When monoclinic RbTaO3 (C2/m) is calculated with r²SCAN, harmonic, the r2SCAN frequency of the lowest optical mode at Γ (negative values denote imaginary frequencies) is 44 1/cm, the highest zone-centre mode frequency from r²SCAN, neglecting LO–TO splitting is 876 1/cm, the lowest phonon frequency at cell-doubling wave vectors from r2SCAN (negative values denote imaginary modes) is -15 1/cm, the phonon ω_min (r2SCAN, negative if imaginary, else 0) is -15 1/cm and the phonon cutoff frequency from r2SCAN is 903 1/cm.
When silver tellurite (P2₁/c, monoclinic) is calculated with HSEsol, the calculated band gap is 3.14 eV.
We ran isotropic Eliashberg theory in r²SCAN on Rh₈Ru (I4/mmm, tetragonal) and found that its r2SCAN-based isotropic Migdal–Eliashberg critical temperature corrected for spin-orbit interaction where applicable is 0.1 K.
We ran the Boltzmann equation for a metal (on r²SCAN's electron-phonon coupling, with PBEsol's spin-orbit correction) on TaBSe (R3̄m, rhombohedral) and found that its electron λ_mfp (300 K, r2SCAN, any SOC correction applied) is 10.1 nm, its phonon-limited electrical resistivity at 300 K (r2SCAN, including any spin-orbit correction) is 50.34 μΩ·cm, its r2SCAN square-wire resistivity ρ (w = 8 nm, T = 300 K, any SOC correction included) is 50.8 μΩ·cm, its electron Drude lifetime τD at T = 300 K from r2SCAN, with spin–orbit correction if any is 15.6 fs, its electrical resistivity anisotropy ratio (max/min) is 84.12 and its minimum eigenvalue of the electron-phonon resistivity tensor ρe-ph at 300 K is 33.76 μΩ·cm.